methylated a-SiO$_2$ representing SiOCH, with surface densities of 2.8 nm⁻² for Si-CH$_3$ and 1.4 nm⁻² for OH, reaction O-H* + Ir(MeCp)(chd) → O-Ir(MeCp)(chd·H)* (Ir(MeCp)(chd) = (1,3-cyclohexadiene)(methylcyclopentadienyl)iridium), A = 1.45 nm², P = 10 Pa by transition-state theory on rev-vdW-DF2//r²SCAN+rVV10 (remark: this method missed its lab check on sticking probabilities; one patch of a glass that a learned potential made; the product can fall back, so it assumes a further step that takes 1 s; the slab may have a lower form) → log10 of the net rate per site in s⁻¹ at 150 °C, ignoring competing reactions -11.6, log10 of the net rate per site in s⁻¹ at 250 °C, ignoring competing reactions -12.4, log10 of the net rate per site in s⁻¹ at 350 °C, ignoring competing reactions -12.9, log10 of the net rate per site in s⁻¹ at 450 °C, ignoring competing reactions -13.3
bare Cu(111), reaction HfCp(NMe2)3 → Hf(C5H5)(NMe2)2* + NMe2* (HfCp(NMe2)3 = (cyclopentadienyl)tris(dimethylamido)hafnium) at a full inhibitor layer of isopropanol (bound by iPrOH → C3H7O* + ½ H2; 3.4 per nm²), less one molecule per cell,, 1.48 nm² cell, gas at 10 Pa by transition-state theory on r²SCAN+rVV10 (remark: not checked against measurements; a lower path may exist; the inhibitors move aside, over an unknown barrier; the product can fall back, so it assumes a further step that takes 1 s; with estimated vibrations) → log10 of the net rate per site in s⁻¹ at 150 °C, ignoring competing reactions -29.3, log10 of the net rate per site in s⁻¹ at 250 °C, ignoring competing reactions -27.0, log10 of the net rate per site in s⁻¹ at 350 °C, ignoring competing reactions -25.4
H-terminated Ge(100)-(2×1), one H per surface dimer atom, reaction Ge-H* + SiHCl3 → Ge-Cl* + SiH2Cl2, A = 1.28 nm², P = 10 Pa by transition-state theory on optB88-vdW//r²SCAN+rVV10 (remark: r2SCAN+rVV10 missed its lab check on sticking probabilities) → log10 of the net rate per site in s⁻¹ at 150 °C, ignoring competing reactions -9.9, log10 of the net rate per site in s⁻¹ at 250 °C, ignoring competing reactions -7.9, log10 of the net rate per site in s⁻¹ at 350 °C, ignoring competing reactions -6.6, log10 of the net rate per site in s⁻¹ at 450 °C, ignoring competing reactions -5.6
clean TiN (100) facet, reaction CH3S* + H2 → MeSH + H* at a full inhibitor layer of methanethiol (bound by MeSH → CH3S* + ½ H2; 6.2 per nm²), A = 1.78 nm², P = 10 Pa by transition-state theory on optB88-vdW//r²SCAN+rVV10 (remark: r2SCAN+rVV10 missed its lab check on layers' densities and losses; the loss may only thin the layer) → log10 of the net rate per site in s⁻¹ at 150 °C, ignoring competing reactions -11.6, log10 of the net rate per site in s⁻¹ at 250 °C, ignoring competing reactions -8.0, log10 of the net rate per site in s⁻¹ at 350 °C, ignoring competing reactions -5.7, log10 of the net rate per site in s⁻¹ at 450 °C, ignoring competing reactions -4.1
clean W(110) surface, reaction Hf(NMe2)4 → Hf(NMe2)3* + NMe2* (Hf(NMe2)4 = tetrakis(dimethylamido)hafnium) at a full inhibitor layer of 1-octanethiol (bound by OctSH → C8H17S* + ½ H2; 6.1 per nm²), less one molecule per cell,, A = 1.48 nm², P = 10 Pa by transition-state theory on optB88-vdW//r²SCAN+rVV10 (remark: not checked against measurements; from a constrained structure, not a true saddle; the final products' energy is unknown; the inhibitors move aside, over an unknown barrier; with estimated vibrations) → log10 of the net rate per site in s⁻¹ at 150 °C, ignoring competing reactions -88.6, log10 of the net rate per site in s⁻¹ at 250 °C, ignoring competing reactions -73.0, log10 of the net rate per site in s⁻¹ at 350 °C, ignoring competing reactions -62.4
amorphous HfO$_2$ surface bearing 6.7 OH groups per nm², reaction [C4H9S]* + HfCp(OMe)3 → OMe* + [C4H9S]Hf(C5H5)(OMe)2 (HfCp(OMe)3 = (cyclopentadienyl)trimethoxohafnium) at a full inhibitor layer of butanethiol (bound by BuSH + OH* → C4H9S* + H2O; 3.3 per nm²), less one molecule per cell,, A = 1.19 nm², P = 10 Pa by transition-state theory on HSE06-D3(BJ)//r²SCAN+rVV10 (remark: not checked against measurements; no saddle was found; one patch of a glass that a learned potential made; the products lie above the transition state; with estimated vibrations) → log10 of the net rate per site in s⁻¹ at 150 °C, ignoring competing reactions -13.9, log10 of the net rate per site in s⁻¹ at 250 °C, ignoring competing reactions -10.0, log10 of the net rate per site in s⁻¹ at 350 °C, ignoring competing reactions -7.7
GaN(0001), with OH on three in four of the top Ga atoms and H2O on the rest, reaction O-H* + RuO4 → O-RuO3(OH)*, 1.05 nm² cell, gas at 10 Pa by transition-state theory on rev-vdW-DF2//r²SCAN+rVV10 (remark: this method missed its lab check on sticking probabilities; a higher saddle may lie on the way; a lower path may exist; other bonds change too; the polar slab has an unscreened field; the product can fall back, so it assumes a further step that takes 1 s; the slab has a lower form) → log10 of the net rate per site in s⁻¹ at 150 °C, ignoring competing reactions -19.0, log10 of the net rate per site in s⁻¹ at 250 °C, ignoring competing reactions -17.9, log10 of the net rate per site in s⁻¹ at 350 °C, ignoring competing reactions -17.1, log10 of the net rate per site in s⁻¹ at 450 °C, ignoring competing reactions -16.5
amorphous TiO2 with 4.1 OH per nm², carrying the product of O-H* + Mo(NtBu)2(NMe2)2 → O-Mo(NtBu)2(NMe2)* + HNMe2, reaction Mo(NtBu)2(NMe2)* + H2 → MoH(NtBu)2* + HNMe2 (with further changes of bonds), 1.46 nm² cell, gas at 10 Pa by transition-state theory on rev-vdW-DF2//r²SCAN+rVV10 (remark: not checked against measurements; one patch of a glass that a learned potential made; other bonds change too; the precursor's own reaction is doubtful) → log10 of the net rate per site in s⁻¹ at 150 °C, ignoring competing reactions -3.7, log10 of the net rate per site in s⁻¹ at 250 °C, ignoring competing reactions -2.7, log10 of the net rate per site in s⁻¹ at 350 °C, ignoring competing reactions -1.9, log10 of the net rate per site in s⁻¹ at 450 °C, ignoring competing reactions -1.4
Si0.5Ge0.5(100)-(2×1), with one H on each dimer atom, reaction Ge-H* + MoOCl4 → Ge-MoOCl3* + HCl, 1.22 nm² cell, gas at 10 Pa by transition-state theory on optB88-vdW//r²SCAN+rVV10 (remark: r2SCAN+rVV10 missed its lab check on sticking probabilities; an electron probably moves on adsorption; one random arrangement of the alloy; with estimated vibrations) → log10 of the net rate per site in s⁻¹ at 150 °C, ignoring competing reactions 1.4, log10 of the net rate per site in s⁻¹ at 250 °C, ignoring competing reactions 1.2, log10 of the net rate per site in s⁻¹ at 350 °C, ignoring competing reactions 1.1, log10 of the net rate per site in s⁻¹ at 450 °C, ignoring competing reactions 1.1
bare (010) surface plane of NiSi (Pnma indexing, shortest cell edge along b), reaction [C6H5N]H* + Hf(NMe2)4 → [C6H5N]Hf(NMe2)3* + HNMe2 (Hf(NMe2)4 = tetrakis(dimethylamido)hafnium) at a full inhibitor layer of aniline (bound by aniline → C6H6N* + H*; 2.7 per nm²), A = 1.13 nm², P = 10 Pa by transition-state theory on r²SCAN+rVV10 (remark: not checked against measurements; an unconfirmed saddle; other bonds change too; the slab has a lower form; with estimated vibrations) → log10 of the net rate per site in s⁻¹ at 150 °C, ignoring competing reactions -11.1, log10 of the net rate per site in s⁻¹ at 250 °C, ignoring competing reactions -10.3, log10 of the net rate per site in s⁻¹ at 350 °C, ignoring competing reactions -9.8
ZnO(0001) (wurtzite, hydroxylated, bridging OH 5.6/nm²), reaction MoO2Cl2 → MoO2Cl* + Cl* at a full inhibitor layer of aniline (bound by aniline + OH* → C6H6N* + H2O; 4.9 per nm²), less one molecule per cell,, A = 1.44 nm², P = 10 Pa by transition-state theory on rev-vdW-DF2//r²SCAN+rVV10 (remark: not checked against measurements; from a constrained structure, not a true saddle; in the adsorbed product the ligand only bridges to the surface; other bonds change too; the polar slab has an unscreened field; the product can fall back, so it assumes a further step that takes 1 s; the top may be a constrained point on the way into the layer; the top of the way in, as none of the reaction's own was located; with estimated vibrations) → log10 of the net rate per site in s⁻¹ at 250 °C, ignoring competing reactions -4.6, log10 of the net rate per site in s⁻¹ at 400 °C, ignoring competing reactions -5.6, log10 of the net rate per site in s⁻¹ at 550 °C, ignoring competing reactions -7.1
clean Mo(110) surface, reaction C3H7Si* → C3H7* + Si* at a full inhibitor layer of trichloro(propyl)silane (bound by Si(nPr)Cl3 → SiC3H7* + 3 Cl*; 2.0 per nm²), simulation cell cross-section 1.54 nm² by transition-state theory on rev-vdW-DF2//r²SCAN+rVV10 (remark: r2SCAN+rVV10 missed its lab check on layers' densities and losses; other bonds change too; the product can fall back, so it assumes a further step that takes 1 s; the products may lie far above their lowest places; with estimated vibrations) → log10 of the net rate per site in s⁻¹ at 150 °C, ignoring competing reactions -14.6, log10 of the net rate per site in s⁻¹ at 250 °C, ignoring competing reactions -11.8, log10 of the net rate per site in s⁻¹ at 350 °C, ignoring competing reactions -10.0, log10 of the net rate per site in s⁻¹ at 450 °C, ignoring competing reactions -8.6